compound & space group & case & method & remark & result \\
\hline
low-density a-InGaZnO4 (ρ = 5.24 g/cm³) & - & O atom (neighbours Ga at 1.83 Å (which has 4 O), Zn at 2.03 Å (4 O), In at 2.10 Å (5 O)), quenched sample no. 1, free of defects & HSE06 ΔSCF on r2SCAN geometries & not checked against measurements; a learned potential made the glass & XPS chemical shift ΔEb of the O 1s level relative to its mean in the defect-free film -0.07 eV \\
monoclinic hafnia & P21/c & hydrogen-sulfur pair (H_{i}–S_{O}), charge +1, on the O site with 3 Hf at 2.04 to 2.14 Å, atom: O with 1 H at 0.98 Å, 3 Hf at 2.22 to 2.27 Å, 2 O at 2.53 to 2.66 Å and 1 S at 2.67 Å, 1.0 Å from the defect & HSE06 ΔSCF on r2SCAN geometries & such values missed their lab check & O 1s BE shift referenced to the same crystallographic site in the pristine host 2.19 eV; O 1s BE shift referenced to the mean over O sites in the pristine host 1.93 eV \\
amorphous SiO2 bearing 4.1 silicon-bound CH3 groups per square nanometer & - & O atom (in O2; bonded to O, and to Si of the surface) of reacted O3 (split into CH3O (with CH3 from the slab, with no bond to the surface) and O2 (on C and Si)), adsorbed at an areal density of 0.69/nm² & r2SCAN ΔSCF on r2SCAN+rVV10 geometries & not checked against measurements; one small patch, and a learned potential made the glass; other products may be lower & chemical shift ΔEb of the oxygen 1s binding energy relative to oxygen bonded to oxygen in O3 vapour -3.67 eV; initial-state component of the O 1s binding-energy shift with respect to O bonded to one other O in the free O3 molecule -2.12 eV; O 1s final-state shift with respect to O bound to O in gas-phase O3 -1.55 eV \\